Calculated properties

Within ωB97M-V//ωB97X-D3(BJ), gas-phase elimination of atomic chlorine from FeCl3⁺ yielding FeCl2⁺ (remark: not checked against measurements; a ground state's spin is unsure; spin-contaminated) is found to have a dissociation energy at 0 K of 1.33 eV.